Calculated properties

1. ordered Mg0.25Hg0.25Zn0.5Te (R3m), neutral Zn on the Mg site (Zn_Mg), 32-atom cell, from the pure elements: PET-OMat-S (machine-learned potential) formation energy 0.80 eV
2. S8SnTi2Zr (P3m1), neutral Ti vacancy (V_Ti) (site 2 of 2), 36-atom cell, from the pure elements: GAM (remark: doubtful: it includes the strain energy of another functional's geometry) formation energy 2.73 eV